First-principles data

Calculations on Co substituting for Pt (12-fold site) in Sc2Pt3CuSi4 [P-4m2] (1 in 12) with HISS yield a D(E) averaged from about 0.4 eV below to about 0.4 eV above E_F of 0.340 states/eV per atom. With DFT-r2SCAN, we obtain for BaScSi [P4/nmm] a D(E) averaged from about 0.4 eV below to about 0.4 eV above E_F of 0.776 states/eV per atom. With MGGAC, we obtain for Hf substituting for Nb in TaNb2Mo5 [I4/mmm] (1 in 8) a D(E) averaged from about 0.4 eV below to about 0.4 eV above E_F of 0.606 states/eV per atom. Calculations on Al3Ir14Pt [Cmmm] (intermediate pair configuration) with r²SCAN+SOC yield a D(E) averaged from about 0.4 eV below to about 0.4 eV above E_F of 0.806 states/eV per atom.